Computed values

one Hf atom on defect-free freestanding single-layer 1T-PtSe$_2$ | RPBE on r²SCAN+rVV10 geometries (remark: not checked against measurements; may not be converged) | through-sheet diffusion barrier from where the atom lands: 1.49 eV
one Bi atom on free-standing monolayer 1T-HfSe2 with two Se vacancies, one in each face and as close as they can be | RPBE on r²SCAN+rVV10 geometries (remark: not checked against measurements; may not be converged; the empty opening is metastable; leaving the opening costs more) | through-sheet diffusion barrier from where the atom lands: 1.55 eV
Ru (single atom) / free-standing pristine hexagonal SiO$_2$ bilayer | rev-vdW-DF2 on r²SCAN+rVV10 geometries (remark: not checked against measurements) | through-sheet diffusion barrier from where the atom lands: 0.32 eV
Pd (single atom) / free-standing pristine 1L InSe | HSE06+rVV10 on r²SCAN+rVV10 geometries (remark: not checked against measurements; a trap on the path costs more to leave) | through-sheet diffusion barrier from where the atom lands: 0.29 eV
single Sn atom on defective monolayer h-BN (free-standing, single B vacancy) | RPBE on r²SCAN+rVV10 geometries (remark: not checked against measurements; the path didn't fully converge; leaving the opening costs more) | through-sheet diffusion barrier from where the atom lands: 3.70 eV
Bi single atom + V_S(top) in free-standing 1H-WS$_2$ monolayer | RPBE on r²SCAN+rVV10 geometries (remark: not checked against measurements) | penetration barrier from above, relative to the landing site: 9.36 eV | ΔE‡ for upward passage through the sheet, relative to the landing site on the lower face: 7.56 eV
lone nickel atom on a free-standing one-layer 1H-WS$_2$ membrane with a top-side S vacancy dimer | HSE06+rVV10 on r²SCAN+rVV10 geometries (remark: not checked against measurements) | penetration barrier from above, relative to the landing site: 4.18 eV | ΔE‡ for upward passage through the sheet, relative to the landing site on the lower face: 2.83 eV
Ni single atom + V_Se(top) in free-standing 1H-MoSe$_2$ monolayer | HSE06+rVV10 on r²SCAN+rVV10 geometries (remark: not checked against measurements) | penetration barrier from above, relative to the landing site: 2.71 eV | ΔE‡ for upward passage through the sheet, relative to the landing site on the lower face: 1.03 eV
single Ir atom on freestanding 1T-PtSe$_2$ monolayer with two Se vacancies at nearest sites on opposite faces | rev-vdW-DF2 on r²SCAN+rVV10 geometries (remark: not checked against measurements; leaving the opening costs more) | through-sheet diffusion barrier from where the atom lands: 1.03 eV
Mo adatom on substrate-free graphene with a 5/7-ring tilt grain boundary of misorientation 21.8° | r²SCAN+rVV10 (remark: not checked against measurements; assumes that the spin changes freely) | through-sheet diffusion barrier from where the atom lands: 4.69 eV
one oxygen atom on defect-free free-standing single-layer hexagonal BN | HSE06-D3(BJ) on r²SCAN+rVV10 geometries (remark: r2SCAN+rVV10 missed the one such barrier measured; bonds of the sheet break open; the atom probably desorbs more easily than it passes; partly strain, at r2SCAN+rVV10's lattice constant) | permeation barrier across the sheet relative to the landing site: 3.72 eV
one Cs atom on free-standing monolayer h-BN with a four-atom hole (one B and its three neighbours) | rev-vdW-DF2 on r²SCAN+rVV10 geometries (remark: not checked against measurements) | through-sheet diffusion barrier from where the atom lands: 6.81 eV
one Ag atom on free-standing graphene with a six-atom hole (one ring) whose 6 rim atoms are replaced by N | r²SCAN+rVV10 (remark: not checked against measurements; the atom falls into the opening, which then holds it; leaving the opening costs more) | through-sheet diffusion barrier from where the atom lands: 0.00 eV
single Cd atom on defective monolayer h-BN (free-standing, single B vacancy) | HSE06+rVV10 on r²SCAN+rVV10 geometries (remark: not checked against measurements; leaving the opening costs more) | through-sheet diffusion barrier from where the atom lands: 1.65 eV
single Pd atom on free-standing monolayer 1H-MoSe$_2$ with a single Mo vacancy | r²SCAN+rVV10 (remark: not checked against measurements; leaving the opening costs more) | through-sheet diffusion barrier from where the atom lands: 0.07 eV
one Ru atom on free-standing pristine monolayer 1T-PtSe2 | RPBE on r²SCAN+rVV10 geometries (remark: not checked against measurements; may not be converged; a trap on the path costs more to leave) | through-sheet diffusion barrier from where the atom lands: 0.42 eV
single Sb atom on suspended graphene with a hexavacancy (one C6 ring missing) whose 6 rim atoms are each saturated with one H | rev-vdW-DF2 on r²SCAN+rVV10 geometries (remark: not checked against measurements; assumes that the spin changes freely) | through-sheet diffusion barrier from where the atom lands: 1.21 eV
one Ta atom on suspended single-layer 1H-WSe$_2$ with a vacancy cluster of one W plus three nearest-neighbour Se atoms, cut from the top face | r²SCAN+rVV10 (remark: not checked against measurements; leaving the opening costs more) | penetration barrier from above, relative to the landing site: 0.06 eV | ΔE‡ for upward passage through the sheet, relative to the landing site on the lower face: 0.56 eV
one bromine atom on defect-free free-standing single-layer hexagonal BN | RPBE-D3(0) on r²SCAN+rVV10 geometries (remark: r2SCAN+rVV10 missed the one such barrier measured; bonds of the sheet break open; the atom probably desorbs more easily than it passes; partly strain, at r2SCAN+rVV10's lattice constant) | permeation barrier across the sheet relative to the landing site: 9.72 eV
single Mo atom on freestanding pristine monolayer 1H-NbS$_2$ | rev-vdW-DF2 (remark: not checked against measurements) | through-sheet diffusion barrier from where the atom lands: 2.05 eV | activation energy for penetration of the sheet from its lowest-energy site: 2.25 eV
one Ca atom on free-standing monolayer 1H-NbS2 with two S vacancies, one in each face and as close as they can be | RPBE on rev-vdW-DF2 geometries (remark: not checked against measurements; a trap on the path costs more to leave) | through-sheet diffusion barrier from where the atom lands: 2.56 eV
single Au atom on freestanding 1T-PtSe$_2$ monolayer with two Se vacancies at nearest sites on opposite faces | r²SCAN+rVV10 (remark: not checked against measurements; leaving the opening costs more) | through-sheet diffusion barrier from where the atom lands: 1.94 eV
Ta single atom + V_Te(top) in free-standing 1H-MoTe$_2$ monolayer | rev-vdW-DF2 on r²SCAN+rVV10 geometries (remark: not checked against measurements; leaving the opening costs more) | penetration barrier from above, relative to the landing site: 2.19 eV | ΔE‡ for upward passage through the sheet, relative to the landing site on the lower face: 2.28 eV
single Sn atom on free-standing monolayer 1H-WSe$_2$ with a single W vacancy | rev-vdW-DF2 on r²SCAN+rVV10 geometries (remark: not checked against measurements; a trap on the path costs more to leave; from below, a trap on the path costs more to leave; assumes that the spin changes freely; leaving the opening costs more) | penetration barrier from above, relative to the landing site: 0.83 eV | ΔE‡ for upward passage through the sheet, relative to the landing site on the lower face: 0.79 eV
single Ga atom on freestanding graphene with a four-atom vacancy (one C atom and its three neighbours missing) | r²SCAN+rVV10 (remark: not checked against measurements) | through-sheet diffusion barrier from where the atom lands: 1.77 eV
lone silver atom on a free-standing one-layer 1H-MoS$_2$ membrane with a top-side S vacancy dimer | RPBE on r²SCAN+rVV10 geometries (remark: not checked against measurements) | penetration barrier from above, relative to the landing site: 5.48 eV | ΔE‡ for upward passage through the sheet, relative to the landing site on the lower face: 4.40 eV
Bi single atom on free-standing graphene with a V_C defect whose 3 nearest-neighbour atoms are substituted by N | HSE06+rVV10 on r²SCAN+rVV10 geometries (remark: not checked against measurements; assumes that the spin changes freely) | through-sheet diffusion barrier from where the atom lands: 5.82 eV
one Li atom on free-standing monolayer 1H-MoS2 with two S vacancies, one in each face and as close as they can be, at 2% biaxial tension | RPBE on r²SCAN+rVV10 geometries (remark: not checked against measurements; the path crosses beside the opening) | through-sheet diffusion barrier from where the atom lands: 4.11 eV
one Pd atom on free-standing monolayer 1H-MoS2 with a 21.8° tilt boundary of pentagons and heptagons, with S-S bonds | HSE06+rVV10 on r²SCAN+rVV10 geometries (remark: not checked against measurements; a trap on the path costs more to leave; assumes that the spin changes freely; leaving the opening costs more) | through-sheet diffusion barrier from where the atom lands: 0.66 eV
one Cu atom on free-standing pristine monolayer h-BN, at 4% biaxial tension | r²SCAN+rVV10 (remark: not checked against measurements) | through-sheet diffusion barrier from where the atom lands: 5.10 eV
single Co atom on defective monolayer h-BN (free-standing, single B vacancy) | RPBE on r²SCAN+rVV10 geometries (remark: not checked against measurements; assumes that the spin changes freely; leaving the opening costs more) | through-sheet diffusion barrier from where the atom lands: 1.15 eV
Sc single atom on free-standing graphene with a V_C defect whose 3 nearest-neighbour atoms are substituted by N | RPBE on r²SCAN+rVV10 geometries (remark: not checked against measurements; the saddle is unconfirmed; an electronic state is unsure; leaving the opening costs more) | through-sheet diffusion barrier from where the atom lands: 2.12 eV